Calculated properties

formula; symmetry; case; theory; remark; result
potassium trifluoromethoxide (KCOF3); P21/c, no. 14; -; the Bethe-Salpeter equation for an X-ray absorption spectrum (on r2SCAN's bands); -; cross-section at the first peak of the C K edge by the Bethe-Salpeter equation 20.8 Mb
CdSb4Te7; P-3m1, no. 164; -; HSE06; -; "calculated least direct gap 0.53 eV; calculated band gap with spin-orbit coupling 0.13 eV"
MnNi15Ge4; P4/mmm, no. 123; gap: HSE06; r2SCAN, with independent particles; -; "thickness for an optical density of 3 at 193 nm 52 nm; film's refractive index n at 193 nm 1.59; film's extinction coefficient k at 193 nm 2.09"
Ba3Lu2O5Te; P4/mmm, no. 123; -; r²SCAN; without LO-TO splitting; highest zone-center phonon 702 cm⁻¹
KBa3Bi4O12; Pmm2, no. 25; -; r2SCAN+rVV10; -; volume 15.9 Å³ per atom
SrLaZn10; Pmmm, no. 47; -; r²SCAN; -; "density 6.76 g/cm³; energy above competing phases 10 meV/atom; cohesive energy 2.00 eV/atom; states at Fermi level 0.34 per eV per atom"
TbCuOS; P4/nmm, no. 129; -; r²SCAN; -; bulk modulus 101 GPa
FeAl5; I4/mcm, no. 140; -; r²SCAN; -; magnetic moment 0.00 μB per atom
GaAlBr4; Pnna; -; a calculation of effective masses (r2SCAN on HSE06's structure, without spin-orbit coupling); -; "distance from the electrons' edge to the other spin's 0.00 eV; electrons' distance to the next band at their edge 0.04 eV; holes' least distance to the next band, among the states near their edge 0.00 eV; hole mass in the lightest direction 6.64 mₑ; hole mass in the heaviest direction 13.21 mₑ; distance from the holes' edge to the other spin's 0.00 eV"
LaRuSi3; I4mm; -; PBEsol; -; volume 17.7 Å³ per atom
GdZrB4; P6/mmm, no. 191; -; r²SCAN; -; "largest atomic moment 7.07 μB; magnetisation 0.00 T; size of the spin polarisation at Fermi level 0.00 %; lead of parallel spins over the best other order -14 meV per magnetic atom"
La4Ir6O19; I23; -; r²SCAN; -; "density 8.98 g/cm³; energy above competing phases 19 meV/atom; cohesive energy 5.78 eV/atom"
Hf4PdCu; Cmmm, no. 65; -; r²SCAN; -; "mean ε2 of the transitions between bands from 800 to 2500 nm 35.7; mean absorption of a small sphere in water from 700 to 1350 nm 4.6 μm² per μm³; mean absorption of a small sphere in water from 400 to 700 nm 12.6 μm² per μm³"
LaTa2Ir2; I4/mmm; -; the bands' velocities (r2SCAN, with PBEsol's spin-orbit correction); -; plasma energy in r2SCAN, with any correction for spin-orbit coupling 4.36 eV
Ba3Au4Sn4; Immm; -; r²SCAN; -; bulk modulus 54 GPa
Y5HgTe4; I4/m, no. 87; -; r2SCAN+rVV10; -; "density 6.61 g/cm³; energy above competing phases -15 meV/atom; cohesive energy 4.64 eV/atom; states at Fermi level 0.31 per eV per atom"
CaPtP; P-6m2, no. 187; -; the bands' velocities (r2SCAN, with PBEsol's spin-orbit correction); -; plasma energy in r2SCAN, with any correction for spin-orbit coupling 5.51 eV
LuYO2(O2); P3m1, no. 156; (01-11) surface plane; r²SCAN; -; surface energy 0.40 J/m²
LaGaTeO6; P312, no. 149; -; r²SCAN; -; static dielectric constant 14.2
ilmenite sodium antimonate; R-3, no. 148; -; Boltzmann equation in r2SCAN+rVV10; -; "share of the lattice thermal conductivity that is tunnelling between modes at 300 K by the Boltzmann equation in r2SCAN 2.07 %; ratio of the best direction's lattice thermal conductivity to the worst's at 300 K by the Boltzmann equation in r2SCAN 3.80; lattice thermal conductivity in its worst direction at 300 K by the Boltzmann equation in r2SCAN 3.35 W/(m K); mean width of the phonons, as a share of their frequency, at 300 K by the Boltzmann equation in r2SCAN 1.29 %; mean lattice thermal conductivity in r2SCAN with dispersion forces at 300 K 9.6 W/(m K)"
Mg2MnF6; P-31m; -; r2SCAN+U+rVV10; -; volume 11.4 Å³ per atom
CaScIn; P63/mmc, no. 194; -; r²SCAN; -; volume 26.6 Å³ per atom
Y5GeTe5; C2/m; -; r2SCAN+rVV10; -; formation energy -1.60 eV per atom
lithium orthovanadate (Li3VO4); Pmn21, no. 31; (230) surface plane; r2SCAN+rVV10; -; surface energy 0.68 J/m²